Experimentally, UMn2 (C15, Fd-3m) has a density of 12.57 g/cm³. r²SCAN gives UMn2 (C2/m) a volumetric mass density of 11.07 g/cc, a decomposition energy (negative if stable) of 232 meV per atom, an atomization energy per atom of 3.82 eV atom⁻¹ and a density of states at the Fermi level of 1.14 per eV per atom.

r²SCAN predicts that TiTaN2 (I41/amd) has a volumetric mass density of 10.58 g/cc, a decomposition energy (negative if stable) of 148 meV per atom, an atomization energy per atom of 7.06 eV atom⁻¹ and a density of states at the Fermi level of 0.41 per eV per atom.

When RbIO4 (I41/a) is measured, the density is 3.918 g/cm³ (289 K). r²SCAN predicts that scheelite-type rubidium periodate has a volumetric mass density of 4.02 g/cc, a decomposition energy (negative if stable) of 93 meV per atom and an atomization energy per atom of 2.98 eV atom⁻¹.

PBE gives iron trigallide (P42/mnm) a volumetric mass density of 6.82 g/cc, a decomposition energy (negative if stable) of -98 meV per atom and an atomization energy per atom of 3.43 eV atom⁻¹.

r2SCAN+rVV10 gives Hf5Sn2Se12 (R-3m) a volumetric mass density of 6.84 g/cc, a decomposition energy (negative if stable) of 28 meV per atom and an atomization energy per atom of 5.12 eV atom⁻¹.

r²SCAN predicts that TaMoCo3Si (R3m) has a volumetric mass density of 10.84 g/cc, an atomization energy per atom of 5.70 eV atom⁻¹ and a density of states at the Fermi level of 0.927 per eV per atom.

PBE predicts that SrLa2Pt2 (P4/mbm) has a volumetric mass density of 8.96 g/cc, a decomposition energy (negative if stable) of 61 meV per atom, an atomization energy per atom of 5.10 eV atom⁻¹ and a density of states at the Fermi level of 0.85 per eV per atom.

rev-vdW-DF2 gives HgTaS3 (Cmcm) a volumetric mass density of 7.78 g/cc and a density of states at the Fermi level of 0.387 per eV per atom.

r²SCAN gives Ti2NbAl (I4/mmm) a volumetric mass density of 5.34 g/cc, a decomposition energy (negative if stable) of 63 meV per atom, an atomization energy per atom of 5.09 eV atom⁻¹ and a density of states at the Fermi level of 1.08 per eV per atom.

r²SCAN gives orthorhombic BiNiO3 (Pnma) a volumetric mass density of 9.37 g/cc, an atomization energy per atom of 4.23 eV atom⁻¹ and a density of states at the Fermi level of 0.20 per eV per atom.

r²SCAN predicts that Ni4Zn3As (Im-3m) has a volumetric mass density of 8.91 g/cc, a decomposition energy (negative if stable) of 68 meV per atom, an atomization energy per atom of 3.43 eV atom⁻¹ and a density of states at the Fermi level of 0.55 per eV per atom.

r²SCAN gives LaSeS (P21/c) a volumetric mass density of 5.62 g/cc, a decomposition energy (negative if stable) of -15 meV per atom and an atomization energy per atom of 5.24 eV atom⁻¹.

r²SCAN predicts that NaLaTe4 (P4/nbm) has a volumetric mass density of 5.60 g/cc and an atomization energy per atom of 3.46 eV atom⁻¹.

r²SCAN gives SrEuNBr (P2/m) a volumetric mass density of 5.86 g/cc, a decomposition energy (negative if stable) of 15 meV per atom, an atomization energy per atom of 4.08 eV atom⁻¹ and a density of states at the Fermi level of 0.16 per eV per atom.

Measurements on HgS (cinnabar, P3121) find a density of 8.18 g/cm³ (298 K, approximate). Measurements on HgS (phase not stated) find a cohesive energy of 2.03 eV per atom (heats of formation). PBE gives mercuric sulfide (P6222) a volumetric mass density of 8.08 g/cc, a decomposition energy (negative if stable) of 109 meV per atom, an atomization energy per atom of 1.66 eV atom⁻¹ and a density of states at the Fermi level of 0.02 per eV per atom.

r²SCAN gives ScMgAg (P4/mmm) a volumetric mass density of 4.75 g/cc, an atomization energy per atom of 3.02 eV atom⁻¹ and a density of states at the Fermi level of 0.55 per eV per atom.

r2SCAN+rVV10 predicts that KRh2P2 (I4/mmm) has a volumetric mass density of 5.21 g/cc, an atomization energy per atom of 4.76 eV atom⁻¹ and a density of states at the Fermi level of 0.263 per eV per atom.

In the lab, GeSb2Te4 (R-3m) shows a density of 6.467 g/cm³ (stable, layered, calculated from lattice parameters). optB86b-vdW gives hexagonal GST124 a volumetric mass density of 6.33 g/cc.

r2SCAN+U predicts that Ni5Te2O12 (R3) has a volumetric mass density of 6.17 g/cc and a decomposition energy (negative if stable) of 65 meV per atom.

r²SCAN predicts that KCuZnF6 (Imma) has a volumetric mass density of 3.61 g/cc and an atomization energy per atom of 3.60 eV atom⁻¹.

PBE gives RhBe3 (P63/mmc) a volumetric mass density of 5.72 g/cc, a decomposition energy (negative if stable) of 1 meV per atom, an atomization energy per atom of 4.67 eV atom⁻¹ and a density of states at the Fermi level of 0.29 per eV per atom.

As measured, CdGeP2 (I-42d) has a density of 4.48 g/cm³ (chalcopyrite). r²SCAN predicts that chalcopyrite CdGeP2 (I-42d) has a volumetric mass density of 4.57 g/cc, a decomposition energy (negative if stable) of -18 meV per atom and an atomization energy per atom of 3.10 eV atom⁻¹.

Measurements on Ca3AlSb3 (Pnma) find a density of 4.14 g/cm³ (theoretical density from unit cell). r2SCAN+rVV10 gives Ca3AlSb3 (Pnma) a volumetric mass density of 4.15 g/cc, a decomposition energy (negative if stable) of -12 meV per atom and an atomization energy per atom of 3.70 eV atom⁻¹.

r2SCAN+rVV10 gives SmCuS2 (P21/c) a volumetric mass density of 6.06 g/cc and a decomposition energy (negative if stable) of -37 meV per atom.